Calculated properties

gas-phase ion-pair formation e⁻ + ZrCl3(NMe2) → ZrCl3⁻ + NMe2⁺ (rearranged) + e⁻; B2GP-PLYP-D3(BJ)//ωB97X-D3(BJ) (remark: not checked against measurements; a ground state's spin is unsure; spin-contaminated); thermochemical threshold energy at 0 K: 8.43 eV
amorphous In-Ga oxide (In:Ga = 2:1), O atom (neighbours Ga at 1.79 Å (which has 4 O), In at 2.04 Å (5 O), In at 2.27 Å (4 O); 3.27 Å from the defect) at an O vacancy (charge 0; the missing O was bonded to 2 In and 1 Ga; nearest metals In at 1.7 Å, In at 1.9 Å, Ga at 2.0 Å, In at 3.6 Å and In at 3.8 Å); r2SCAN ΔSCF (remark: not checked against measurements; a learned potential made the glass); core-level O 1s binding-energy shift (relative to its element's mean in the defect-free film): -0.53 eV
Ge at an Ta site in a-Ta4N, arithmetic mean over sites; r2SCAN (remark: a learned potential made the glass); Bader charge of Ge: -0.89 e; Bader volume of Ge: 18.9 Å³; magnetic moment of Ge: 0 μB; distance from Ge to its nearest atom: 2.49 Å
Ge at the Σ3 symmetric tilt boundary with (112) boundary plane and [1-10] tilt axis in fcc Rh, Γ = 1/0.71 atoms/nm²; r2SCAN (remark: this method missed its lab check); segregation energy from a substitutional site in bulk Rh (negative if bound) (most stable site): -0.34 eV
reaction Ta((CH3)3CN)(N(CH3)2)(NH)* + H* → Ta((CH3)3CN)(NH)* + HN(CH3)2* on N-terminated ε-TaN(10-11); harmonic transition-state theory on r2SCAN+rVV10//rev-vdW-DF2 (remark: the same calculation in rev-vdW-DF2 missed its lab check on barriers; the saddle is only one stage's, and another may be higher; DFT didn't follow the whole path); log10 of the forward rate constant in s⁻¹ (200 °C, per site at unit coverages): -15.2; log10 of the forward rate constant in s⁻¹ (300 °C, per site at unit coverages): -10.2; log10 of the forward rate constant in s⁻¹ (400 °C, per site at unit coverages): -6.7; log10 of the backward rate constant in s⁻¹ (300 °C, per site at unit coverages): 2.2
monoclinic gallia, Ga vacancy next to Ti incorporated on the Ga sublattice, most favourable atomic arrangement for each defect charge; r2SCAN (remark: the supercell may bias an open shell's anisotropy; not checked against measurements); lowest principal value of the elastic dipole (positive if it expands the crystal) (charge 0): -11.0 eV; middle principal value of the elastic dipole (positive if it expands the crystal) (charge 0): -4.3 eV; highest principal value of the elastic dipole (positive if it expands the crystal) (charge 0): 3.6 eV
H⁺ release from [Hg(C6H5N3)(H2O)5]²⁺ yielding [Hg(C6H5N3)(OH)(H2O)]⁺ + 3 H2O in water, ligand, in any protonation state: benzotriazole; ωB97M-V/SMD//B3LYP-D4 with 12 explicit outer waters (remark: this method missed its lab check; the method's mean absolute error on like measurements is 1.6 log units); pKa at 25 °C: 4.5; standard Gibbs energy of reaction at 25 °C: 25.9 kJ/mol
ordered Hf0.5Zr0.5O2 [Pc, No. 7], interstitial H atom next to Ta incorporated on the Hf sublattice, polar orthorhombic phase, Hf and Zr in alternate (001) planes, charge +1, spin 1/2, about C1 symmetry, nucleus: Ta with 7 O at 2.01 to 2.31 Å, part of the defect and with the most spin; DD-PBE0 on HSE06 geometries (remark: transition-metal guests' couplings missed their lab check; this charge is never the stable one; much of the isotropic part may be the PAW potential's error; the PAW potential made test molecules' isotropic parts too large; the orbital term is left out, and may be large; the isotropic part lacks core polarization); isotropic ¹⁸¹Ta hyperfine coupling a: -505 MHz
TaBr5* on Si-terminated TaSi2(10-12) precovered by CH3* at 6.5 nm⁻², slab cell with a surface area of 1.53 nm²; rev-vdW-DF2 (remark: the surface itself rearranges); net Bader charge on the adsorbate: -0.37 e; work function change on adsorption: 0.70 eV; highest harmonic wavenumber of the adsorbate: 269 cm-1
Si-Si bond of Si(OH)2-Si on an edge of an H-terminated ten-atom silicon cluster (a (100) surface model), oxidized by H2O2 in the presence of HCl in water, microsolvated by 3 additional waters, 1 M etchant with its components preassociated, oxidation via a stepwise route; r2SCAN-D4/SMD//B3LYP-D4 (remark: this method missed its lab check; in ωB97M-V/SMD it lies below a neighboring minimum, so is no barrier from that side); Gibbs energy of the second transition state relative to the separated reactants (H transfer, 25 °C): 49.2 kJ/mol
Si(100)-2×1 saturated with one OH and one H per dimer (OH groups aligned on one side of the row), band of the antisymmetric Hf-Cl stretch of Cl bonded to Hf (one mode per cell) at the reacting site after the step O-H* + O-HfCl3* → (O)2HfCl2* + HCl (earlier: HfCl4 binds at O-H and loses Cl as HCl), 1.2 nm² per periodic cell; rev-vdW-DF2 (remark: not checked against measurements; the product may have lower forms); infrared intensity (per cell, field normal to the surface): 8.5 km/mol
decomposition of surface-bound SiF3N(CH3)2 to surface-bound N(CH3)2 and SiF3 on silicon-terminated Mo5Si3(110); harmonic transition-state theory on RPBE//rev-vdW-DF2 (remark: DFT didn't follow the whole path; the reactant is unbound in this method, so this means little); log10 of the forward rate constant in s⁻¹ (200 °C): 4.3; log10 of the forward rate constant in s⁻¹ (300 °C): 5.4; log10 of the forward rate constant in s⁻¹ (400 °C): 6.2